Calculated properties

We ran r2SCAN-L on C3 Ge1 Si8 in Pmm2 and found that its electronic DOS in a window of about ±0.4 eV centered on the Fermi energy is 0.085 states/eV per atom. We ran DFT-PBEsol on ordered Mg$_{3}$In$_{0.75}$Ga$_{0.25}$ in P4/mmm (remark: doubtful) and found that its electronic DOS in a window of about ±0.4 eV centered on the Fermi energy is 0.384 states/eV per atom. When Cr1 In1 Pd6 in P4/mmm is calculated with DFT-r2SCAN, the electronic DOS in a window of about ±0.4 eV centered on the Fermi energy is 0.891 states/eV per atom and the highest spin magnetic moment among all atomic sites is 3.510 μB. We ran DFT-r2SCAN on In1 Nb15 in Pm$\bar{3}$m and found that its electronic DOS in a window of about ±0.4 eV centered on the Fermi energy is 1.072 states/eV per atom. When Bi$_{Si}$ (5-fold site) in Ir1 Si3 Tb1 in I4mm (1 in 15) is calculated with DFT-PBEsol, the electronic DOS in a window of about ±0.4 eV centered on the Fermi energy is 1.463 states/eV per atom, the spin polarization near the Fermi level is -79.52 %, the net spin magnetization integrated over the cell is 28.67 μB and the highest spin magnetic moment among all atomic sites is 5.786 μB. We ran DFT-HSE06 on neutral Sr$_{i}$ in Pt2 Sr1 Zn4 in P4$_{2}$/mnm (28-atom cell) and found that its electronic DOS in a window of about ±0.4 eV centered on the Fermi energy is 0.239 states/eV per atom. We ran DFT-PBEsol on Sb substituting for Ta in TaMoN in P4/nmm (1 in 8) and found that its electronic DOS in a window of about ±0.4 eV centered on the Fermi energy is 0.300 states/eV per atom. When neutral Ag$_{i}$ in Ag1 F6 Pd1 Rb2 in I4/mmm (30-atom cell) is calculated with WC, the electronic DOS in a window of about ±0.4 eV centered on the Fermi energy is 0.197 states/eV per atom. We ran DFT-PBEsol on Au$_{Mg}$ in Ag7 Ba2 Mg1 in P$\bar{4}$m2 (1 in 4) and found that its electronic DOS in a window of about ±0.4 eV centered on the Fermi energy is 0.379 states/eV per atom. When Ti6CoGa2 in P-62m is calculated with HSEsol, the electronic DOS in a window of about ±0.4 eV centered on the Fermi energy is 0.817 states/eV per atom. We ran r2SCAN+rVV10 on Cd substituting for Au (next to 2 In, 2 Sb and 2 Sn) in Au4InSnSb2 in I4/mmm (1 in 16) and found that its electronic DOS in a window of about ±0.4 eV centered on the Fermi energy is 0.440 states/eV per atom. When neutral V$_{Be}$ (10-fold site) in Be17 Ta2 in R$\bar{3}$m (38-atom cell) is calculated with DFT-r2SCAN, the electronic DOS in a window of about ±0.4 eV centered on the Fermi energy is 0.183 states/eV per atom. We ran r2SCAN+SOC on Mo substituting for W (site 4 of 5) in V2W5C2N5 in P3m1 (6.67% Mo) and found that its electronic DOS in a window of about ±0.4 eV centered on the Fermi energy is 0.321 states/eV per atom. We ran DFT-r2SCAN on Al$_{Fe}$ (site 1 of 2) in triiron tetraoxide (Fe$_{3}$O$_{4}$) in Amm2 (1 in 18) and found that its electronic DOS in a window of about ±0.4 eV centered on the Fermi energy is 0.252 states/eV per atom, its spin polarization near the Fermi level is -13.89 %, its net spin magnetization integrated over the cell is 4.943 μB and its highest spin magnetic moment among all atomic sites is 3.825 μB. When Pd$_{Ni}$ in Hf2 Ni1 Zr1 in P4/mmm (1 in 8) is calculated with DFT-r2SCAN, the electronic DOS in a window of about ±0.4 eV centered on the Fermi energy is 0.915 states/eV per atom. We ran DFT-r2SCAN on Zn substituting for Co in Co2FeAl in Fm-3m (1 in 16) and found that its electronic DOS in a window of about ±0.4 eV centered on the Fermi energy is 0.302 states/eV per atom, its spin polarization near the Fermi level is 11.75 % and its highest spin magnetic moment among all atomic sites is 3.016 μB. When neutral Bi$_{Te}$ in Bi2 La3 Te1 in P$\bar{3}$m1 (24-atom cell) is calculated with DFT (LDA), the electronic DOS in a window of about ±0.4 eV centered on the Fermi energy is 0.379 states/eV per atom. When Mo substituting for Cu in PtCu3 in Pm-3m (1 in 24) is calculated with DFT-PBEsol, the electronic DOS in a window of about ±0.4 eV centered on the Fermi energy is 0.406 states/eV per atom. We ran LAK on a neutral In vacancy (site 2 of 2) in Au2In2BiSb in P-4m2 (24-atom cell) and found that its electronic DOS in a window of about ±0.4 eV centered on the Fermi energy is 0.392 states/eV per atom. When Sc$_{Zr}$ (13-fold site) in Bi2 Ru1 Zr6 in P31m (1 in 18) is calculated with r2SCAN+SOC, the electronic DOS in a window of about ±0.4 eV centered on the Fermi energy is 0.835 states/eV per atom. We ran DFT-r2SCAN on Ag2 Pd5 Ta1 in Fmmm and found that its electronic DOS in a window of about ±0.4 eV centered on the Fermi energy is 0.401 states/eV per atom. When Zr$_{Ca}$ in Ca1 Ir2 Sn2 in Cmme (1 in 6) is calculated with optB88-vdW, the electronic DOS in a window of about ±0.4 eV centered on the Fermi energy is 0.443 states/eV per atom. When neutral V$_{Au}$ (10-fold site) in Ag7 Au4 in P$\bar{6}$m2 (33-atom cell) is calculated with DFT-HSE06, the electronic DOS in a window of about ±0.4 eV centered on the Fermi energy is 0.239 states/eV per atom. When As$_{Ga}$ in Ga1 Ge1 Mn1 in P4/nmm (1 in 8) is calculated with DFT-HSE06, the electronic DOS in a window of about ±0.4 eV centered on the Fermi energy is 0.323 states/eV per atom, the spin polarization near the Fermi level is -29.96 %, the net spin magnetization integrated over the cell is 24.62 μB and the highest spin magnetic moment among all atomic sites is 3.398 μB.